Calculated properties

DFT-LDA run on Fe6CoPd3Ni2 [P4mm, no. 99] finished: density of states within about 0.4 eV of the Fermi level = 1.010 states/eV per atom, spin polarisation near the Fermi level = -58.62 %, largest spin moment on one atom = 2.835 μB
r2SCAN meta-GGA run on W2RuPt [I4/mmm, no. 139] finished: density of states within about 0.4 eV of the Fermi level = 0.458 states/eV per atom
DFT (PBEsol) run on Pd10CdNi [C2/m, no. 12] finished: density of states within about 0.4 eV of the Fermi level = 1.416 states/eV per atom, spin polarisation near the Fermi level = -24.26 %, shear modulus (Hill average) = 58.65 GPa, Young's modulus (Hill average) = 159.6 GPa, highest zone-centre vibration of the computed cell = 230.4 cm⁻¹, largest spin moment on one atom = 0.951 μB
r2SCAN meta-GGA run on HfAl2Ga [F222, no. 22] finished: density of states within about 0.4 eV of the Fermi level = 0.307 states/eV per atom
r2SCAN meta-GGA run on ScGe3 [Cmcm, no. 63], neutral interstitial N atom, cell size N_atoms = 32 finished: density of states within about 0.4 eV of the Fermi level = 0.300 states/eV per atom
r2SCAN meta-GGA run on FeB (iron monoboride) [Cmcm, no. 63], Mo substituting for Fe, site fraction 1/12 finished: density of states within about 0.4 eV of the Fermi level = 0.458 states/eV per atom, spin polarisation near the Fermi level = -42.66 %, net spin moment of the cell = 22.86 μB, largest spin moment on one atom = 2.253 μB
r2SCAN meta-GGA run on AlB2-type titanium diboride [P6/mmm, no. 191], Rh substituting for Ti, site fraction 1/8 finished: density of states within about 0.4 eV of the Fermi level = 0.219 states/eV per atom
DFT (PBEsol) run on BaCu2Al3 [Cmcm, no. 63] finished: density of states within about 0.4 eV of the Fermi level = 0.291 states/eV per atom
DFT-LDA run on CaMgLaAg [P4mm], neutral Ca vacancy, 32-atom cell finished: density of states within about 0.4 eV of the Fermi level = 0.843 states/eV per atom
DFT (PBEsol) run on SrRuO3 [I4/mcm], Zr substituting for Ru, 1 in 8 finished: density of states within about 0.4 eV of the Fermi level = 0.472 states/eV per atom, spin polarisation near the Fermi level = -17.74 %, net spin moment of the cell = 12.14 μB, largest spin moment on one atom = 1.141 μB
DFT (PBEsol) run on Ba2Ag4InSn3 [C222], Cd substituting for Sn (5-fold site), 1 in 9 finished: density of states within about 0.4 eV of the Fermi level = 0.490 states/eV per atom
r²SCAN+SOC run on NbWMoS6 [P3m1, no. 156], neutral S-on-W antisite, cell size N_atoms = 36 finished: density of states within about 0.4 eV of the Fermi level = 0.351 states/eV per atom